Computed values

## Cd2SSe (space group P3m1), Cu substituting for Cd (next to 1 S and 3 Se), 1 in 18
r2SCAN0 results
calculated energy gap between occupied and unoccupied states: 1.630 eV
net spin magnetic moment per cell: 1 μB
largest single-site spin moment (m_max): 0.464 μB

## ordered Mg₀.₆Zn₀.₄O (space group R3̄m), substitutional N impurity at the O site (N_O) (site 3 of 3), on 1 of 20 sublattice sites
PBEsol results
substitutional energy: 5.03 eV

## gallium aluminum oxide GaAlO₃ (space group Cm), neutral Ga vacancy (V_Ga) (6-fold site), calculated in a cell of 30 atoms
PBEsol results
net spin magnetic moment per cell: 3 μB
largest single-site spin moment (m_max): 0.411 μB

## W₂Ta₂S₃Te₄Se (space group P3m1)
MACE-MPA-0 (machine-learned potential) results
remark: doubtful: it includes the strain energy of another functional's geometry
formation energy: -0.47 eV per atom

## Mg2GeSiO6 (space group R3), Au substituting for Mg (site 2 of 2), 1 in 8
PBEsol results
substitutional energy: 8.25 eV

## C₂Si (space group P3m1), (112̄0)-oriented surface, slab thickness = 5.9 Å
PBEsol results
calculated minimum direct band gap: 0.514 eV

## zinc-blende aluminum arsenide
r2SCAN results
cell parameter a: 5.683 angstrom
mass per unit volume: 3.687 g/cm³
average nearest-neighbor distance: 2.461 angstrom
mean As–neighbor distance (4 nearest neighbors): 2.461 angstrom
experimental value: a = 5.661 Å (zincblende, 298 K), density 3.79 g/cm³ (298 K)

## In₃AlP₂As₂ (space group Cm)
PBEsol results
min. internuclear distance: 2.368 angstrom

## InGaAsSb (space group R3m), (112̄0)-oriented surface, slab thickness = 4.4 Å
PBE results
average nearest-neighbor distance: 2.562 angstrom
film thickness (nucleus to nucleus): 3.192 angstrom
min. internuclear distance: 2.443 angstrom

## orthorhombic silicon diselenide
r2SCAN+D3(BJ) results
calculated widest DOS gap near the Fermi level E_F: 2.050 eV
calculated energy gap between occupied and unoccupied states: 2.050 eV
experimental value: SiSe2 (phase not stated): band gap 2.4 eV

## In₄N₃As (space group Cm)
PBE results
density of states within about 0.4 eV of the Fermi energy: 0.097 states/eV per atom

## La3Sc, (0001) film, about 8 Å thick, with Lu for the outermost La
AM05 results
remark: doubtful
density of states within about 0.2 eV of the Fermi energy: 2.030 states/eV per atom

## Bi₃Sb₃Se₄Te₅ (space group P1), substitutional Cl impurity at the Se site (Cl_Se) (site 3 of 4), on 1 of 8 sublattice sites
SevenNet-0+D3(BJ) (machine-learned potential) results
substitutional energy: -0.79 eV

## 2H-WSSe (space group P6₃mc), 2D slab, 1-layer
LDA results
remark: doubtful
valence band maximum below the vacuum level: 6.05 eV

## Cd₂HgS₂Te (space group P3m1), (112̄0)-oriented surface, slab thickness = 6.4 Å
PW91 results
remark: doubtful: it includes the strain energy of another functional's geometry
surface energy per unit area: 0.22 J m-2

## GaAlAsSb (space group R3m), substitutional Te impurity at the As site (Te_As), on 1 of 7 sublattice sites
mBJ results
calculated widest DOS gap near the Fermi level E_F: 1.050 eV
calculated energy gap between occupied and unoccupied states: 0.000 eV